Simulation summary

compound, symmetry, system, method, result
Sr₂Bi₂Te₅, "P3̄m1, No. 164", T/K = 300, r2SCAN+rVV10, median v_g of heat-carrying phonons along the direction of lowest κ 0.74 km/s; median heat-carrier lifetime in the least thermally conductive direction 26 ps
CaB₂C₆, "Fmm2, No. 42", T/K = 300, DFT-r2SCAN, median speed of heat-carrying phonons along the highest-κ direction 8.9 km/s; median heat-carrier lifetime in the most thermally conductive direction 3.2 ps
ordered Hg₀.₂Cd₀.₈S, "R3m, No. 160", T/K = 300, r2SCAN+rVV10, median v_g of heat-carrying phonons along the direction of lowest κ 1.3 km/s; median heat-carrier lifetime in the least thermally conductive direction 15 ps
brannerite-type magnesium metavanadate, -, T/K = 300, r2SCAN+rVV10, median v_g of heat-carrying phonons along the direction of lowest κ 1.8 km/s; median heat-carrier lifetime in the least thermally conductive direction 3.5 ps
cobalt monoboride (CoB), "Pnma, No. 62", T/K = 600, DFT-r2SCAN, median v_g of heat-carrying phonons along the direction of lowest κ 2.6 km/s; median heat-carrier lifetime in the least thermally conductive direction 3.9 ps
KNbS₂, "P6₃/mmc, No. 194", T/K = 300, DFT-r2SCAN, median v_g of heat-carrying phonons along the direction of lowest κ 1.9 km/s; median heat-carrier lifetime in the least thermally conductive direction 15 ps
TlCr3S5, C2/m, at 300 K, DFT-r2SCAN, median speed of heat-carrying phonons along the highest-κ direction 2.0 km/s; median heat-carrier lifetime in the most thermally conductive direction 4.0 ps
AuAsO₂, "C2, No. 5", T/K = 600, r2SCAN+rVV10, median v_g of heat-carrying phonons along the direction of lowest κ 1.0 km/s; median heat-carrier lifetime in the least thermally conductive direction 4.7 ps
MgGa2Se2S2, R-3m, at 600 K, r2SCAN+rVV10, median speed of heat-carrying phonons along the highest-κ direction 2.0 km/s; median heat-carrier lifetime in the most thermally conductive direction 13 ps
K2SiAs2, Ibam, at 300 K, r2SCAN+rVV10, median speed of heat-carrying phonons along the highest-κ direction 2.3 km/s; median heat-carrier lifetime in the most thermally conductive direction 5.5 ps
copper germanate (CuGeO₃), "C2/m, No. 12", T/K = 300, r2SCAN+rVV10, median v_g of heat-carrying phonons along the direction of lowest κ 1.7 km/s; median heat-carrier lifetime in the least thermally conductive direction 19 ps
AgAuS₄, "P2/c, No. 13", T/K = 600, DFT-r2SCAN, median speed of heat-carrying phonons along the highest-κ direction 1.5 km/s; median heat-carrier lifetime in the most thermally conductive direction 7.6 ps
CoMn₃O₈, "R3̄m, No. 166", T/K = 600, r2SCAN+U+rVV10, median speed of heat-carrying phonons along the highest-κ direction 4.3 km/s; median heat-carrier lifetime in the most thermally conductive direction 6.5 ps
Mo9Se11, P63/m, at 600 K, DFT-r2SCAN, median speed of heat-carrying phonons along the highest-κ direction 1.8 km/s; median heat-carrier lifetime in the most thermally conductive direction 13 ps
Al₅Sb₃Te₃, "Pmm2, No. 25", T/K = 300, r2SCAN+rVV10, median v_g of heat-carrying phonons along the direction of lowest κ 1.2 km/s; median heat-carrier lifetime in the least thermally conductive direction 36 ps
Sr₂MnGaTe₅, "Cmc2₁, No. 36", T/K = 300, r2SCAN+rVV10, median speed of heat-carrying phonons along the highest-κ direction 1.1 km/s; median heat-carrier lifetime in the most thermally conductive direction 5.8 ps
PdSeO3, Pnma, at 300 K, DFT-r2SCAN, median speed of heat-carrying phonons along the highest-κ direction 2.2 km/s; median heat-carrier lifetime in the most thermally conductive direction 13 ps
4H-SnSe2, P63mc, at 300 K, r2SCAN+rVV10, median speed of heat-carrying phonons along the highest-κ direction 2.0 km/s; median heat-carrier lifetime in the most thermally conductive direction 10 ps
α-germanium monoselenide, -, T/K = 600, r2SCAN+rVV10, median v_g of heat-carrying phonons along the direction of lowest κ 1.2 km/s; median heat-carrier lifetime in the least thermally conductive direction 11 ps
Bi₃ScS₆, "P2₁/m, No. 11", T/K = 300, r2SCAN+rVV10, median v_g of heat-carrying phonons along the direction of lowest κ 1.2 km/s; median heat-carrier lifetime in the least thermally conductive direction 6.6 ps
Mg2GaO2(BO3), Pbam, at 600 K, DFT-r2SCAN, median speed of heat-carrying phonons along the highest-κ direction 3.9 km/s; median heat-carrier lifetime in the most thermally conductive direction 1.5 ps
KPrPdO3, C2/m, at 300 K, DFT-r2SCAN, median speed of heat-carrying phonons along the highest-κ direction 2.7 km/s; median heat-carrier lifetime in the most thermally conductive direction 14 ps
MnPtSbO₆, "C2/c, No. 15", T/K = 600, r2SCAN+U, median speed of heat-carrying phonons along the highest-κ direction 2.3 km/s; median heat-carrier lifetime in the most thermally conductive direction 6.2 ps
hafnium tritelluride (HfTe₃), "P2₁/m, No. 11", T/K = 600, r2SCAN+rVV10, median v_g of heat-carrying phonons along the direction of lowest κ 0.99 km/s; median heat-carrier lifetime in the least thermally conductive direction 36 ps